## hexagonal YNi2Al3 (space group P6/mmm), dilute limit of Fe doping
DFT (r2SCAN) results
remark: it replaces Al; with a chemical potential of -0.92 eV for the replaced atom
solution energy relative to the elemental solute: 0.28 eV

## monoclinic Ca2CoSbO6 (10-1) (space group P21/c), terminated by 2 O, with O beneath, from the bulk band edges
r2SCAN+U results
IP: 6.30 eV

## HfO2 (space group Pca21), Ir on Hf's site
r2SCAN with HSE06 band edges results
remark: further charges may be stable
E(0/1-) - E_VBM: 2.62 eV
E_CBM - E(0/1-): 3.46 eV
E(1-/3-) - E_VBM: 4.00 eV
E_CBM - E(1-/3-): 2.08 eV

## monoclinic BiBrCl4 (space group C2/c)
r2SCAN+rVV10 results
convex hull distance ΔE_hull: 56 meV per atom
cohesive energy: 2.35 eV per atom
mass per unit volume: 3.72 g/cm3
formation energy with SOC: -0.736 eV per atom

## tetragonal ordered Hg0.5Zn0.5Se (space group I-42d), missing zinc atom, in the growth regime where the defect forms most readily
r2SCAN+rVV10 with HSE06 band edges results
formation energy at the VBM for charge state +4: 1.75 eV
formation energy at the VBM for charge state +3: 1.49 eV
formation energy at the VBM for charge state +2: 1.17 eV
formation energy at the VBM for charge state +1: 1.56 eV
formation energy at the VBM for charge state 0: 1.43 eV
formation energy at the VBM for charge state -2: 2.23 eV

## tetragonal YIrSi3 (101) (space group I4mm), terminated by a half layer of Y, with Si beneath
DFT (r2SCAN) results
vacuum work function: 3.44 eV

## beta-Li3PO4, copper replacing lithium, 2a (0, 0.16, 0)
r2SCAN with HSE06 band edges results
remark: further charges may be stable
unpaired electron number in the q = +2 state: 2
unpaired electron number in the q = +1 state: 1
unpaired electron number in the q = 0 state: 0.00
unpaired electron number in the q = -2 state: 0.00

## anatase TiO2, phosphorus interstitial defect, in the growth regime where the defect forms most readily
r2SCAN with HSE06 band edges results
remark: further charges may be stable
defect formation energy with E_F halfway between the VBM and CBM: -5.62 eV

## orthorhombic SrAlO(BO3) (space group Pccn), (110)-oriented surface, O-terminated, with O beneath, from the bulk band edges
DFT (r2SCAN) results
EA: 2.46 eV

## orthorhombic MoO2F2 (space group Cmcm)
r2SCAN+rVV10 results
theoretical band gap of the monolayer: 3.31 eV
theoretical minimum direct band gap of the monolayer: 4.45 eV

## orthorhombic PtF4 (space group Fdd2), missing fluorine atom, Wyckoff site 16b, x = 0.12, y = 0.09, z = 0.78
r2SCAN with HSE06 band edges results
remark: further charges may be stable
E(0/1-) - E_VBM: 2.81 eV
E_CBM - E(0/1-): 0.62 eV

## rhombohedral ordered Mg0.5Cd0.5O (space group R-3m), manganese replacing magnesium, in the growth regime where the defect forms most readily
r2SCAN with HSE06 band edges results
formation energy at the VBM for charge state +2: -4.40 eV
formation energy at the VBM for charge state +1: -2.30 eV
formation energy at the VBM for charge state 0: 0.23 eV

## orthorhombic ZrAu3 (space group Pmmn)
DFT (r2SCAN) results
E_form: -0.55 eV per atom

## tetragonal BaTiO3 (space group P4mm), Ba vacancy
r2SCAN with HSE06 band edges results
remark: By its imaginary polar vibration the perfect crystal would distort at 0 K, and these numbers are for the undistorted form
unpaired electron number in the q = +2 state: 0.00
unpaired electron number in the q = +1 state: 1
unpaired electron number in the q = 0 state: 0.00
unpaired electron number in the q = -2 state: 0.00

## hexagonal Sr5V3O12F (10-11) (space group P63/m), terminated by a half layer of O, with Sr, O, a half layer of O and SrVO beneath
DFT (r2SCAN) results
γ_surf: 0.74 J/m²

## D022 HfAl3 (112), HfAl3-terminated, with HfAl3 beneath
DFT (r2SCAN) results
vacuum work function: 4.07 eV